Computed values

## amorphous mixed oxide of indium, gallium and zinc in the atomic proportions 2:1:3, Zn atom (bonded to 4 O; 2.44 Å from the defect) at interstitial H (charge -1; as H on metal; nearest metals In at 1.8 Å, Zn at 2.4 Å, Zn at 2.5 Å, In at 2.8 Å and Zn at 3.0 Å)
HSE06 on r²SCAN geometries results
remark: such values missed their lab check; a learned potential made the glass; usually not the lowest form at this charge
quadrupole coupling C_Q of ⁶⁷Zn: 27.2 MHz

## amorphous In-Zn-O with In:Zn = 1:3, Zn atom (bonded to 4 O at 1.92 to 2.07 Å), defect-free, quenched sample 6
LAK on r²SCAN geometries results
remark: such values missed their lab check; a learned potential made the glass
quadrupole coupling C_Q of ⁶⁷Zn: -22.8 MHz

## amorphous Ga-Zn-O with Ga:Zn = 5:1, Zn atom (bonded to 4 O; 3.07 Å from the defect) at interstitial H (charge +1; as a hydroxyl; nearest metals Ga at 2.3 Å, Zn at 2.3 Å, Ga at 2.6 Å, Ga at 2.7 Å and Ga at 2.8 Å)
LAK on r²SCAN geometries results
remark: such values missed their lab check; a learned potential made the glass; includes a lasting rearrangement of the glass
quadrupole coupling C_Q of ⁶⁷Zn: 20.8 MHz

## amorphous Ga-Zn oxide (Ga:Zn = 1:1), Zn atom (bonded to 4 O and 1 H; to 4 O without the defect; 1.79 Å from the defect) at interstitial H (charge -1; as H on metal; nearest metals Zn at 1.7 Å, Zn at 1.8 Å, Zn at 2.3 Å, Zn at 2.4 Å and Zn at 2.7 Å)
DFT (r2SCAN) results
remark: such values missed their lab check; a learned potential made the glass; usually not the lowest form at this charge; includes a lasting rearrangement of the glass
quadrupole coupling C_Q of ⁶⁷Zn: 15.2 MHz
field-gradient asymmetry η: 0.80

## amorphous Ga-Zn oxide (Ga:Zn = 1:5), Zn atom (bonded to 4 O; 3.64 Å from the defect) at an O vacancy with one H 2.6 Å away (charge -1; as H on metal; the missing O was bonded to 1 Ga and 2 Zn; the metals nearest to the vacant site are Zn at 1.4 Å, Zn at 1.5 Å, Zn at 1.8 Å, Ga at 2.5 Å and Zn at 2.9 Å)
HSE06 on r²SCAN geometries results
remark: such values missed their lab check; a learned potential made the glass; it may ionize in a larger cell; metals trap two of the electrons, and in HSE06 such forms are almost never as stable as charge +1
quadrupole coupling C_Q of ⁶⁷Zn: 29.4 MHz

## amorphous mixed oxide of indium, gallium and zinc in the atomic proportions 2:1:2, Zn atom (bonded to 4 O; 3.90 Å from the defect) at an O vacancy (charge 0; the missing O was bonded to 2 In and 1 Zn; nearest metals In at 1.9 Å, Zn at 2.3 Å, Zn at 2.6 Å, In at 2.7 Å and Zn at 3.2 Å)
LAK on r²SCAN geometries results
remark: such values missed their lab check; a learned potential made the glass; it may ionize in a larger cell
quadrupole coupling C_Q of ⁶⁷Zn: 27.8 MHz

## amorphous Ga-Zn oxide (Ga:Zn = 2:1), Zn atom (bonded to 4 O; 3.63 Å from the defect) at an O vacancy (charge 0; the missing O was bonded to 3 Ga; nearest metals Ga at 1.6 Å, Ga at 1.7 Å, Zn at 3.4 Å, Zn at 3.4 Å and Ga at 3.5 Å)
DFT (r2SCAN) results
remark: such values missed their lab check; a learned potential made the glass; includes a lasting rearrangement of the glass
quadrupole coupling C_Q of ⁶⁷Zn: 18.9 MHz
field-gradient asymmetry η: 0.48

## amorphous In-Ga-Zn oxide (In:Ga:Zn = 4:1:1), Zn atom (bonded to 4 O; 3.52 Å from the defect) at an O vacancy with one H 4.0 Å away (charge -1; as H on metal; the missing O was bonded to 4 In; the metals nearest to the vacant site are In at 1.7 Å, In at 1.9 Å, In at 2.0 Å, Zn at 3.7 Å and Ga at 3.8 Å)
DFT (r2SCAN) results
remark: such values missed their lab check; a learned potential made the glass; metals trap two of the electrons, and in HSE06 such forms are almost never as stable as charge +1; the sign means little, as η is near 1
quadrupole coupling C_Q of ⁶⁷Zn: -13.5 MHz
field-gradient asymmetry η: 0.98

## amorphous In-Zn-O with In:Zn = 2:1, Zn atom (bonded to 5 O at 1.90 to 2.48 Å), defect-free, quenched sample 4
LAK on r²SCAN geometries results
remark: such values missed their lab check; a learned potential made the glass
quadrupole coupling C_Q of ⁶⁷Zn: 47.3 MHz

## amorphous In-Zn oxide (In:Zn = 1:1), Zn atom (bonded to 4 O; 3.56 Å from the defect) at an O vacancy (charge +2; the missing O was bonded to 1 In and 2 Zn; nearest metals Zn at 2.0 Å, Zn at 2.1 Å, In at 2.2 Å, Zn at 3.4 Å and Zn at 3.6 Å)
DFT (r2SCAN) results
remark: such values missed their lab check; a learned potential made the glass
quadrupole coupling C_Q of ⁶⁷Zn: -27.0 MHz
field-gradient asymmetry η: 0.69

## amorphous In-Zn-O with In:Zn = 1:5, Zn atom (bonded to 4 O; 2.41 Å from the defect) at interstitial H (charge -1; as a hydroxyl; nearest metals Zn at 2.4 Å, Zn at 2.6 Å, Zn at 2.7 Å, Zn at 2.9 Å and Zn at 3.0 Å)
HSE06 on r²SCAN geometries results
remark: such values missed their lab check; a learned potential made the glass; it may ionize in a larger cell; metals trap two of the electrons, and in HSE06 such forms are almost never as stable as charge +1
quadrupole coupling C_Q of ⁶⁷Zn: 17.0 MHz

## amorphous mixed oxide of indium, gallium and zinc in the atomic proportions 1:1:4, Zn atom (bonded to 5 O at 1.97 to 2.41 Å), defect-free, quenched sample 6
LAK on r²SCAN geometries results
remark: such values missed their lab check; a learned potential made the glass
quadrupole coupling C_Q of ⁶⁷Zn: 17.3 MHz

## amorphous mixed oxide of indium, gallium and zinc in the atomic proportions 5:1:6, Zn atom (neighbours O at 1.90, 1.97, 1.99 and 2.09 Å; nearest metal Ga at 2.93 Å; 3.14 Å from the defect) at interstitial H (charge +1; as a hydroxyl; nearest metals Zn at 2.4 Å, Ga at 2.6 Å, Zn at 2.6 Å, Zn at 2.7 Å and In at 2.8 Å)
LAK on r²SCAN geometries results
remark: such values missed their lab check; a learned potential made the glass
quadrupole coupling C_Q of ⁶⁷Zn: 34.9 MHz
field-gradient asymmetry η: 0.60

## amorphous InGaZnO4 (cooled at 3 K/ps), Zn atom (bonded to 4 O; 2.48 Å from the defect) at interstitial H (charge -1; as a hydroxyl; nearest metals Ga at 2.3 Å, Zn at 2.4 Å, Zn at 2.5 Å, Zn at 2.6 Å and In at 2.6 Å)
HSE06 on r²SCAN geometries results
remark: such values missed their lab check; a learned potential made the glass; it may ionize in a larger cell; metals trap two of the electrons, and in HSE06 such forms are almost never as stable as charge +1
quadrupole coupling C_Q of ⁶⁷Zn: -27.5 MHz

## amorphous In-Zn oxide (In:Zn = 5:1), Zn atom (bonded to 4 O at 1.93 to 1.99 Å), defect-free, quenched sample 3
r²SCAN with semicore states results
remark: such values missed their lab check; a learned potential made the glass
quadrupole coupling C_Q of ⁶⁷Zn: 19.4 MHz

## amorphous mixed oxide of indium, gallium and zinc in the atomic proportions 1:1:2, Zn atom (bonded to 5 O; 2.93 Å from the defect) at an O vacancy holding one H (charge -1; as H on metal; the missing O was bonded to 1 In, 1 Ga and 2 Zn; nearest metals In at 1.6 Å, Ga at 1.6 Å, Zn at 2.5 Å, Ga at 2.9 Å and Zn at 2.9 Å)
DFT (r2SCAN) results
remark: such values missed their lab check; a learned potential made the glass; metals trap two of the electrons, and in HSE06 such forms are almost never as stable as charge +1
quadrupole coupling C_Q of ⁶⁷Zn: 14.8 MHz
field-gradient asymmetry η: 0.84

## amorphous In-Ga-Zn oxide (In:Ga:Zn = 2:1:1), Zn atom (bonded to 4 O at 1.93 to 2.02 Å), defect-free, quenched sample 8
LAK on r²SCAN geometries results
remark: such values missed their lab check; a learned potential made the glass
quadrupole coupling C_Q of ⁶⁷Zn: 18.3 MHz

## amorphous In-Zn oxide (In:Zn = 1:2), Zn atom (bonded to 4 O at 1.91 to 1.95 Å), defect-free, quenched sample 5
LAK on r²SCAN geometries results
remark: such values missed their lab check; a learned potential made the glass
quadrupole coupling C_Q of ⁶⁷Zn: 12.4 MHz

## amorphous In-Ga-Zn oxide (In:Ga:Zn = 1:3:6), Zn atom (bonded to 4 O; 3.42 Å from the defect) at an O vacancy holding one H (charge -1; as H on metal; the missing O was bonded to 1 Ga and 3 Zn; nearest metals Zn at 1.7 Å, Ga at 1.8 Å, Zn at 2.1 Å, Zn at 2.1 Å and Ga at 3.4 Å)
DFT (r2SCAN) results
remark: such values missed their lab check; a learned potential made the glass; it may ionize in a larger cell; metals trap two of the electrons, and in HSE06 such forms are almost never as stable as charge +1
quadrupole coupling C_Q of ⁶⁷Zn: -32.6 MHz
field-gradient asymmetry η: 0.56

## amorphous In-Ga-Zn oxide (In:Ga:Zn = 1:2:1), Zn atom (bonded to 4 O at 1.91 to 2.03 Å), defect-free, quenched sample 6
r²SCAN with semicore states results
remark: such values missed their lab check; a learned potential made the glass
quadrupole coupling C_Q of ⁶⁷Zn: 13.9 MHz

## amorphous Ga-Zn-O with Ga:Zn = 1:2, Zn atom (bonded to 4 O at 1.89 to 2.09 Å), defect-free, quenched sample 4
LAK on r²SCAN geometries results
remark: such values missed their lab check; a learned potential made the glass
quadrupole coupling C_Q of ⁶⁷Zn: 25.5 MHz

## amorphous mixed oxide of indium, gallium and zinc in the atomic proportions 3:2:1, Zn atom (bonded to 4 O; 2.96 Å from the defect) at interstitial H (charge -1; as H on metal; nearest metals In at 1.8 Å, Ga at 2.4 Å, Ga at 2.9 Å, In at 2.9 Å and Zn at 3.0 Å)
LAK on r²SCAN geometries results
remark: such values missed their lab check; a learned potential made the glass; usually not the lowest form at this charge
quadrupole coupling C_Q of ⁶⁷Zn: 23.3 MHz

## amorphous mixed oxide of indium, gallium and zinc in the atomic proportions 2:3:1, Zn atom (bonded to 4 O at 1.86 to 2.05 Å), defect-free, quenched sample 5
LAK on r²SCAN geometries results
remark: such values missed their lab check; a learned potential made the glass
quadrupole coupling C_Q of ⁶⁷Zn: 27.0 MHz

## amorphous mixed oxide of indium, gallium and zinc in the atomic proportions 5:1:3, Zn atom (bonded to 4 O at 1.90 to 1.99 Å), defect-free, quenched sample 6
LAK on r²SCAN geometries results
remark: such values missed their lab check; a learned potential made the glass
quadrupole coupling C_Q of ⁶⁷Zn: -16.2 MHz